First-principles data

crystal; space group; theory; calculated band gap Eg [eV]
Ac2SnO; P3121; DFT-HSE06; 0.4